Computed values

In2NAs [R3m], Sn_In (3-fold site), dopant: Sn, 12.5% by PBEsol -> density of states within about 0.4 eV of the Fermi energy 0.231 states/eV per atom
monoclinic InSe [C2/m], sheet, 1 layer by LDA -> harmonic average of the effective mass of holes over crystal directions 0.634 m₀
ordered In0.5Ga0.5As0.5Sb0.5 [Pmm2], (010) surface, 11.0 Å thick film by PBE -> valence band maximum below the vacuum level 4.40 eV
Si2CGe [Cm], (010) surface, 6.9 Å thick film by PBE -> specific surface energy 0.99 J/m²